Formula; Symmetry; System; Method; Remark; me* [m_0]
Cs2RbI3; P-3m1, no. 164; -; r²SCAN; -; 0.35
MgHgZn2Se4; P3m1, no. 156; -; TASK; -; 0.17
RbMgBi; P4/nmm, no. 129; -; r²SCAN; -; 0.10
Bi2Sb4O8Se; P-1, no. 2; -; r²SCAN; -; 0.61
Rb2NaInCl4; P2/m, no. 10; -; PBEsol; -; 0.64
AlInO2; I4mm, no. 107; -; r²SCAN; -; 0.28
CdAg2SnS4; I-4; -; r²SCAN; -; 0.13
Sc3Y2GaN6; P-6m2; -; rev-vdW-DF2; -; 0.52
cesium tellurate; I-42m, no. 121; -; r2SCAN+D3(BJ)-ATM; -; 0.76
PbCdTe2; Pmc21; -; r²SCAN; -; 0.44
Cs2LaAgI6; P-3m1; -; optB88-vdW; -; 0.93
BaCaBiTaO6; Cm; -; PBEsol; -; 0.70
InHfF5; Imm2, no. 44; -; PBEsol; -; 0.70
LaYO2H2; P-4m2; 1 + 1 superlattice; HSE12; -; 0.58
HgZn4Se3Te2; R3m, no. 160; -; HISS; -; 0.11
LuAlTa2O8; Imm2, no. 44; -; r²SCAN; -; 0.94
RbAlSi; P-6m2, no. 187; -; AM05; -; 0.28
H6S2IBr; R3m, no. 160; -; rVV10; doubtful: two programs disagree under rVV10; 0.32
P2Se; P21/m, no. 11; -; HSE06+D3(BJ); -; 0.20
In2Ga2AlAs5; I-4m2; -; r2SCAN+rVV10; -; 0.06
PbLaNaSeTe2; Cmcm, no. 63; -; r²SCAN; -; 0.42
SrMg5Sb4; P-3m1, no. 164; -; LDA; -; 0.32
Na2Se5; C2/m, no. 12; -; HSE06; -; 0.28
Ca4GeS5; I4; -; HSE06; doubtful; 0.43